First-principles data

| Crystal | Symmetry | Case | Functional | Remark | Result |
|---|---|---|---|---|---|
| Cl diffusion into the Cu(100) surface | - | 1.7 Cl/nm², surface → subsurface (2.15–4.3 Å), most stable sites | BEEF-vdW on rescaled rev-vdW-DF2 geometries | not checked against measurements; a lower route may have been missed; the saddle leads to a state with a displaced host atom | overall activation barrier Ea (not ZPE-corrected) 5.40 eV |
| bare Nb(110) | - | ordered monolayer of the phosphonic acid C18H39O3P (R-PO(OH)2 → RPO3H* + ½ H2, R = octadecyl), 5.21 molecules per nm², 2 per cell | rev-vdW-DF2 | - | number of gauche torsions along the tails, Ng 0 per cell; number of adsorbate–surface bonds averaged over the molecules 3 per molecule; average length of the bonds between the molecule's oxygen and surface niobium 2.28 Å |
| molybdenum-doped α-Ga2O3 (R-3c), 3.12% Ga-site substitution, 1.3×10²¹ cm⁻³ | - | neutral dopants in a periodic supercell, undoped r2SCAN lattice parameters, without SOC | LAK on r2SCAN geometries | not checked against measurements | net magnetic moment per dopant 3 Bohr magnetons; Mo magnetic moment 2.51 Bohr magnetons; magnetic moment on the nearest neighbors of Mo 0.14 Bohr magnetons |
| β-Si3N4 | - | defect pair of Hf at the Si position and O at the N position, charge 0, spin 1/2, on the N site with 3 Si at a mean 1.73 Å, about Cs symmetry, nucleus: O with 2 Si at 1.70 Å and 1 Hf at 2.08 Å, part of the defect, 2.08 Å from the atom with the most spin | HSE06 | this charge is never the stable one | isotropic hyperfine interaction with the oxygen-17 nucleus 3.02 MHz; ¹⁷O anisotropic hfi parameter (A∥ − a)/2 -2.19 MHz; ¹⁷O quadrupolar coupling constant CQ -5.07 MHz; electric field gradient asymmetry parameter 0.54; site spin magnetisation (Voronoi-cell integration) 0.033 electrons; l = 1 component of the spin population in the atom's PAW sphere 0.002 electrons |
| reaction Ni(dmap)2* → Ni(CH3N(CH3)CH2C(CH3)O)(dmap)* + H* on Ni(111) | - | dmap: 1-dimethylamino-2-propoxide | RPBE//rev-vdW-DF2 | this method puts whole depositions too far uphill | reaction energy relative to isolated adsorbed species, without coadsorbate interactions 0.09 eV |
| Bi3SbTe6 | No. 166 | Ta interstitial defect, chemically ordered alloy | r2SCAN+rVV10 with HSE06 band edges | a charge may not be stable; a lower state may be missing; spin-orbit coupling matters here, and is left out; less sure for a partly filled d or f shell; this method missed its lab check | (3+/2+) charge transition level above the VBM 0.41 eV; (3+/2+) charge transition level below the CBM 0.29 eV; (2+/1+) charge transition level above the VBM 0.41 eV; (2+/1+) charge transition level below the CBM 0.29 eV |
| bond scission CH3CH2I(a) → C2H5(a) + I(a) on Mo(110) with an ethylbenzene adlayer of 1.7 molecules/nm² | - | 1.75 nm² cell, PhEt: ethylbenzene | harmonic transition-state theory on r2SCAN+rVV10//rev-vdW-DF2 | the same calculation in rev-vdW-DF2 missed its lab check on clean surfaces' barriers; a structure isn't fully relaxed; the search may have missed a lower arrangement of the layer; any barrier to entering the layer is left out | log10 of the reactive sticking coefficient at 300 °C, neglecting site blocking by the layer 0.0 |
| Nb4N3 | No. 139 | Pt diffusion by exchange with a vacancy, substituting for Nb, as a complex with a vacant Nb site | optB86b-vdW on r2SCAN geometries | not checked against measurements; activation energies built on it missed their lab check | in-plane migration barrier, (001) plane 3.52 eV; Em (3D), upper bound 4.05 eV; maximum saddle-point energy of the dopant-moving jumps, with the lowest dopant–vacancy pair as zero 1.73 eV |
| a regular N atom (as a self-trapping site) near the interface of SiO2 on Si3N4 | - | 6.2 Å into the amorphous Si3N4 from interface 2, at a site bonded to 3 Si | TASK | one site in one model; one charge is only metastable; the glass itself may hold the carrier; the carrier is trapped on other atoms nearby; the same calculation in HSE06 missed its lab check | (+1/0) charge transition level above the VBM of amorphous Si3N4 -0.51 eV |
| MoN | No. 62 | Pt at the N position, chemical-potential range limited by precipitation of the pure elements or by vacancies forming spontaneously, without other compounds as competing phases | PBEsol on r2SCAN geometries | not checked against measurements; the perfect host can distort, which makes this less sure | dissolution energy of Pt from bulk Pt (Mo-rich) 4.84 eV; dissolution energy of Pt from bulk Pt (N-rich) 5.91 eV |
| C-type Y2O3 | - | defect pair of N at the O position and a vacant O site, charge 0, spin 1/2, about C1 symmetry, nucleus: N with 4 Y at 2.20 to 2.28 Å, part of the defect, 4.51 Å from the atom with the most spin | HSE06 | - | ¹⁴N A-tensor eigenvalue of smallest magnitude 2.30 MHz; ¹⁴N A-tensor eigenvalue of intermediate magnitude 2.42 MHz; ¹⁴N hyperfine A-tensor eigenvalue with the largest absolute value 5.89 MHz; core spin-polarisation contribution to the ¹⁴N Fermi contact term -0.97 MHz |
| the reaction Ta(CH3)3Cl2* → Ta(CH2)(CH3)2Cl2* + H* on Si-terminated TaSi2(10-12) precovered with 3.9 N(CH3)2 per nm² | - | 1.53 nm² cell | RPBE//rev-vdW-DF2 | the surface itself rearranges; the layer rearranges into a higher form than its reference, and a lower one may exist; getting through the layer probably has a higher barrier | saddle-point energy with respect to the gaseous reactant 4.64 eV |
| α-In2Se3-type single layer of GaInSe2Te whose five atomic planes run Se, Ga, Te, In, Se from the bottom up | - | reversed polarity (4-fold metal at top), cell clamped to the polar one (4-fold metal at bottom) | PBEsol | not checked against measurements | vacuum-to-vacuum electrostatic potential step (top minus bottom) 0.918 V |
| zircon-type HfSiO4 | - | N at the O position, total magnetic moment 0 μB for q = +5 and 1 μB for q = +4, metastable configuration at q = +4 | HSE06 | it has rearranged away from the named sites; the same atoms are lower as another defect; an unsure charge correction | (5+/4+) charge transition level above the VBM 2.08 eV; (5+/4+) charge transition level below the CBM 5.16 eV |
| Co substituting for Si at the Σ11 (113)[1-10] symmetric tilt grain boundary in fluorite NiSi2 | - | most stable site, one solute atom per 0.72 nm² | r2SCAN | - | shortest Co-Si distance from the solute 2.26 Å; shortest Co-Ni distance from the solute 2.51 Å; Co solute charge from Bader analysis 0.12 e; magnetic moment of the Co solute (Hirshfeld) 1.31 Bohr magnetons; Co solute Voronoi volume 14.0 Å3 |
| 4H-SiC | - | defect pair of Ti at the Si position and a H interstitial defect, Si_k site, net magnetic moment 0 μB when the charge is +1 and 1 μB when it is 0 | DD-r2SCAN | one charge is never the lowest (negative U); one vibration describes it poorly; such values missed their lab check | electron–phonon coupling strength (Huang–Rhys factor) in charge state +1, from the geometry of charge state 0 15; ħΩ (charge +1, +1/0 configuration coordinate) 40 meV; electron–phonon coupling strength (Huang–Rhys factor) in charge state 0, from the geometry of charge state +1 16; ħΩ (charge 0, +1/0 configuration coordinate) 34 meV; PL FWHM (0 K, electron capture, initial charge +1) 0.31 eV; emission linewidth at 0 K for hole capture by the 0 charge state 0.30 eV |
| the reaction Al(CH3)F* → Al(CH3)* + F* on Al-terminated D023-ZrAl3(110) | - | - | r2SCAN+rVV10//rev-vdW-DF2 | the same calculation in rev-vdW-DF2 missed its lab check | activation energy from the adsorbed reactant 0.50 eV |
| heavily doped GaAs (F-43m) with 3.12% substitution of As by Sn ([Sn] = 6.9×10²⁰ cm⁻³) | - | neutral dopants in a periodic supercell, undoped r2SCAN lattice parameters, without SOC | LAK on r2SCAN geometries | not checked against measurements | doping-induced shift of the lowest sublevel of the split valence band edge -0.518 eV; spectral weight (SW) of the lowest of the levels split from the top of the valence band 20 %; doping-induced shift of the second-lowest sublevel of the split valence band edge 0.250 eV; VBM spectral weight (second split component from the bottom) 78 % |
| reaction Ni(dmap)2* → Ni(dmap)* + dmap* on Ni/Si-terminated NiSi(111) precovered with 10.4 O per nm² | - | 1.54 nm² cell, dmap: 1-dimethylamino-2-propoxide | harmonic transition-state theory on optB88-vdW//rev-vdW-DF2 | the same calculation in rev-vdW-DF2 missed its lab check on clean surfaces' barriers; the surface itself rearranges; the layer rearranges into a lower form than its reference; an adsorbed state may be short-lived; the layer has a lower arrangement that the search missed; the barrier may be far too high, as the path may not begin at the reactant's lowest pose; counts from the reactant's rearranged layer; the top may be too high, as its layer is in a higher form than the reactant's; may include a further rebuilding of the surface; a lower path may have been missed | log₁₀ of the forward rate constant kf (s⁻¹) at 200 °C -3.3; log₁₀ of the forward rate constant kf (s⁻¹) at 300 °C -0.4; log₁₀ of the forward rate constant kf (s⁻¹) at 400 °C 1.6 |
| heavily doped InSb (F-43m) with 1.56% substitution of In by Si ([Si] = 2.3×10²⁰ cm⁻³) | - | neutral dopants in a periodic supercell, lattice constants fixed at the undoped r2SCAN+rVV10 values, without SOC | LAK on r2SCAN geometries | the same calculation in HSE06 missed its lab check | computed band-gap change ΔEg for jellium electron doping of the pure host to the same carrier concentration -0.003 eV |
| amorphous In-Ga-Zn oxide (In:Ga:Zn = 1:3:6) | - | Zn atom (bonded to 4 O; to 5 O without the defect; 3.57 Å from the defect) at interstitial H (charge -1; as a hydroxyl; nearest metals Zn at 2.2 Å, Zn at 2.4 Å, Ga at 2.4 Å, Zn at 2.7 Å and Zn at 2.8 Å) | HSE06 on r2SCAN geometries | such values missed their lab check; a learned potential made the glass; metals trap two of the electrons, and in HSE06 such forms are almost never as stable as charge +1; includes a lasting rearrangement of the glass | ⁶⁷Zn quadrupole coupling C_Q (eQV_zz/h) 38.7 MHz |
| rhombohedral LaAlO3 | No. 167 | defect pair of Ca at the La position and Mg at the Al position, lowest-energy configuration for each charge state | HSE06 | rough, as the host's stress is far from linear; the pair may not be bound; not checked against measurements | pressure coefficient of ε(0/-2) − EV -6 meV/GPa; d[EC − ε(0/-2)]/dP -3 meV/GPa |
| Mo2C | No. 60 | Rh at the Mo position | r2SCAN | not checked against measurements | Rh impurity formation energy, referenced to bulk Rh and bulk Mo 0.90 eV |
| monoclinic HfO2 | No. 14 | defect pair of F at the O position and Nb at the Hf position, charge -1, spin 1/2, on the O site with 3 Hf at a mean 2.08 Å, about C1 symmetry, nucleus: O with 3 Hf at 2.12 to 2.20 Å and 1 Nb at 2.28 Å, 2.28 Å from the atom with the most spin | PBEsol on HSE06 geometries | this charge is never the stable one | isotropic hyperfine interaction with the oxygen-17 nucleus 3.03 MHz; ¹⁷O anisotropic hfi parameter (A∥ − a)/2 -3.85 MHz; ¹⁷O quadrupolar coupling constant CQ -1.02 MHz; site spin magnetisation (Voronoi-cell integration) 0.048 electrons |
| amorphous InGaO_x (In/Ga = 1/2) | - | Ga atom (bonded to 5 O; 2.64 Å from the defect) at an O vacancy holding two H (charge +2; as one H on metal and a hydroxyl; the missing O was bonded to 3 Ga; nearest metals Ga at 1.8 Å, Ga at 2.3 Å, Ga at 2.7 Å, Ga at 3.0 Å and Ga at 3.0 Å) | r2SCAN | such values missed their lab check; a learned potential made the glass; the sign means little, as η is near 1 | ⁷¹Ga quadrupole coupling C_Q (eQV_zz/h) 8.4 MHz; quadrupolar asymmetry parameter ηQ 0.98 |
| (101)-oriented alpha-cristobalite SiO2 with 4.9 Q3 Si-OH surface sites per nm² | - | band of the Hf-N stretch of N bonded to two C and Hf (mixed with the rock of CH3 bonded to C; one mode per cell) at the reacting site before the step O-Hf(NEtMe)(OH)2* + H2O → O-Hf(OH)3* + HNEtMe (earlier: Hf(NEtMe)4 binds at O-H and loses NEtMe as HNEtMe, then H2O replaces the grafted group's NEtMe with OH, releasing HNEtMe (twice)), cell area 1.6 nm² | PBEsol | such values missed their lab check in r2SCAN+rVV10; less sure, as it couples to atoms that were held | ω_harm 565 1/cm |
| cubic In2O3 | - | defect pair of Hf at the In position and N at the O position, charge 0, on the In site with 6 O at 2.13 to 2.23 Å, atom: Hf with 1 N at 2.07 Å and 5 O at 2.07 to 2.21 Å, part of the defect | r2SCAN | - | ground-state Bader charge of Hf 2.56 e |
| layer of atomic O on the N-terminated ε-TaN(10-11) surface | - | 4.8 oxygen atoms per square nanometer | RPBE on rescaled rev-vdW-DF2 geometries | the same calculation in rev-vdW-DF2 missed its lab check on pure metals | mean E_ads per O from H2O(g) with release of H2(g), negative for exothermic adsorption -1.59 eV |
| HfC | No. 225 | Zn diffusion by exchange with a vacancy, substituting for C, as a complex with a vacant C site | r2SCAN | - | m_Zn, lowest-energy state 0 Bohr magnetons; relaxation volume Ω_rel of the lowest-energy state 11.7 Å3; closest Zn-Hf contact in the lowest-energy structure 2.52 Å |
| adsorbed CH3 on iPr-dad-precovered (1.2 nm⁻²) Al/Ni-terminated NiAl(110) | - | 1.64 nm² cell, iPr-dad: 1,4-diisopropyl-1,4-diazabutadiene | rev-vdW-DF2 | this method missed its lab check on clean surfaces; the clean surface's cell may differ in width | adsorption energy penalty vs. the clean surface (positive = weaker binding) -0.01 eV |
| otherwise clean GaP(110) | - | reaction PH3(g) + CH3* → PH2* + CH4(g) (exchange with a surface group; the molecule's H atom bonds to the surface group's C atom, and the rest of the molecule stays on the surface) at a surface Ga atom, a neighbouring P bears H, 1.25 nm² cell | RPBE//r2SCAN+rVV10 | not checked against measurements | Ea (from the adsorbed state) 1.19 eV; E(TS) − E(separated reactants) 0.94 eV; reverse barrier height measured from the adsorbed product state 1.42 eV |
| the reaction Ru(Me-amd)2(CO)2* → Ru(Me-amd)(CO)2* + Me-amd* on Ru(10-15) precovered with 10.6 B per nm² | - | 1.69 nm² cell, Me-amd: N,N'-dimethylacetamidinate | harmonic transition-state theory on r2SCAN+rVV10//rev-vdW-DF2 | the same calculation in rev-vdW-DF2 missed its lab check on clean surfaces' barriers; the surface itself rearranges; the search may have missed a lower arrangement of the layer; only an estimate, as no saddle converged; may be too fast, as any rise to the separated fragments isn't counted | common logarithm of the reaction probability per molecule striking the surface from the gas at 300 °C 0.0 |